compound & case & theory & remark & Zn 2p3/2 binding energy shift relative to the substrate peak [eV] \\
\hline
hydroxylated wurtzite ZnO(10-10), with 3.0 terminal OH, 3.0 bridging OH and 3.0 H2O per nm² & surface Zn atom (bonded to 4 O, and to O of the adsorbate; 1.4 Å below the adsorbate-free surface's top heavy atom) beside reacted HCOOH (split into CHO2 (on Zn) and H (on O)), coverage 0.75 per nm² & HSE06 ΔSCF on r2SCAN+rVV10 geometries & other products may be lower & 0.49 \\